{"formula": "cubic Co₂NiS₄", "sg": "#227", "xc": "DFT (PBEsol)", "lattice parameter a [angstrom]": 9.197, "crystallographic density D_x [g cm⁻³]": 5.205, "average nearest-neighbor distance [angstrom]": 2.160, "measured": "a = 9.392 Å (spinel)"}